First-principles data

At the SevenNet-0 (machine-learned potential) level, cubic ordered Ba₀.₅Ca₀.₅TiO₃ in Fm3̄m (biaxially strained by +1.5% in the (111) plane, cell otherwise fixed) shows an energy relative to the unstrained cell of 6.796 meV/atom and a mean in-plane stress, positive in tension of 5.657 GPa.

At the PBE level, tetragonal ordered W₀.₇₅Mo₀.₂₅O₃ in P4 (remark: doubtful) shows a mean electron effective mass of 0.24 electron masses.

At the r²SCAN level, rhombohedral ordered Ta₀.₄Nb₀.₆N in R3̄m shows a volume of 10.7 Å³ per atom.

At the LDA level, trigonal Nb₃TiHf₂N₆ in P3m1 (uniaxially strained by +1.5% along [112̄0]) shows a volume of 10.5 Å³ per atom.

At the PBE+D3(BJ) level, 1T-TiTe2 in P-3m1 (on the lattice of HfTe2) (remark: doubtful) shows a resistivity times mean free path, ρλ (along c) of 52.60 10⁻¹⁶ Ω m².

At the vdW-DF2 level, hexagonal Ru₂B₃ in P6₃/mmc (biaxially strained by +2% in the (101̄0) plane) shows a calculated band gap of 0.00 eV.

At the r²SCAN level, trigonal Ga₂NP in P3m1 shows a volume of 15.6 Å³ per atom.

According to PBEsol, monoclinic GeSi₂N₄ in Pm (biaxially strained by -1.2% in the (001) plane) has a lattice constant a of 7.664 Å, a lattice constant b of 2.932 Å, a lattice constant c of 7.802 Å, a density of 4.016 g/cm³, a mean distance to the nearest neighbour of 1.748 Å and a shortest distance from N to its first shell of neighbours of 1.722 Å.